Task: estimate the rVV10 result for CoPb₂I₆ [C2/m].
Answer: lowest q = 0 optical phonon frequency ν_opt (minus sign if imaginary) 12.95 1/cm

Q: What does PBEsol give for YSH [P6₃/mmc] ((11-20) biaxial strain, ε∥ = +2%, ε⊥ = 0) (remark: without LO-TO splitting)?
A: The top zone-centre optical mode is 1196 1/cm.